First-principles data

crystal; case; theory; remark; 0 K thermochemical threshold energy [eV]
gas-phase dissociative electron attachment e⁻ + InCl(NMe3) → In(NMe3) + Cl⁻; -; PBE0-D3(BJ)//ωB97X-D3(BJ); not checked against measurements; 1.02
the gas-phase dissociative electron attachment e⁻ + YBr2(NH2) → YBr(NH2) + Br⁻; -; r2SCAN-D4//ωB97X-D3(BJ); not checked against measurements; 1.48
electron-impact cracking of NbCl3 gas to NbCl2⁺ + Cl + 2e⁻; -; PBE0-D3(BJ)//ωB97X-D3(BJ); not checked against measurements; 12.34
gas-phase dissociative ionization e⁻ + GeH3(SiMe3) → GeH2(SiMe3) + H⁺ + 2 e⁻; -; ωB97M-V//ωB97X-D3(BJ); not checked against measurements; 16.87
H⁻ formation from gaseous NSi2H6 by electron-induced ion-pair dissociation, leaving SiH3NSiH2⁺; parent molecule: disilylaminyl radical; r2SCAN-D4//ωB97X-D3(BJ); not checked against measurements; 9.86
formation of the CO⁺/Ru(CO)2(PH3)⁻ ion pair in electron collisions with free Ru(CO)3(PH3) molecules; -; ωB97M-V//ωB97X-D3(BJ); not checked against measurements; 14.80
the gas-phase dissociative electron attachment e⁻ + Me-amd → CH3NC(CH3)N + CH3⁻; parent molecule: the neutral radical of the N,N'-dimethylacetamidinato ligand; PBE0-D3(BJ)//ωB97X-D3(BJ); not checked against measurements; 3.21
the gas-phase dissociative electron attachment e⁻ + VO2 → VO + O⁻; -; ωB97M-V//ωB97X-D3(BJ); "not checked against measurements; unsure, as CCSD(T) disagrees"; 3.88
the gas-phase ion-pair formation e⁻ + GaCl2(OCH2CF3) → GaCl2⁻ + OCH2CF3⁺ (rearranged) + e⁻; -; PBE0-D3(BJ)//ωB97X-D3(BJ); not checked against measurements; 8.52
gas-phase dissociative ionization e⁻ + HNEt2 → NHEt⁺ (rearranged) + C2H5 + 2 e⁻; parent molecule: diethylamine; B2GP-PLYP-D3(BJ)//ωB97X-D3(BJ); this method's mean absolute error is over its lab check's limit; 8.66
gas-phase dissociative electron attachment e⁻ + Si(CH2SiMe3)(OMe)3 → Si(OMe)3⁻ + CH2SiMe3; -; B2GP-PLYP-D3(BJ)//ωB97X-D3(BJ); not checked against measurements; 2.87
gas-phase dissociative electron attachment e⁻ + TaMeCl4 → TaMeCl3⁻ + Cl; -; B2GP-PLYP-D3(BJ)//ωB97X-D3(BJ); "not checked against measurements; a ground state's spin is unsure"; 2.62